DFT results

r2SCAN gives Zr at the (11-23)[1-100] symmetric tilt grain boundary in hcp Ru (one solute atom per 0.83 nm²) (remark: not checked against measurements; the host has moments that may be an artifact) a surface binding energy of the solute relative to a substitutional site in bulk Ru, negative for binding, for the site inherited from the cleaved boundary of -1.82 eV.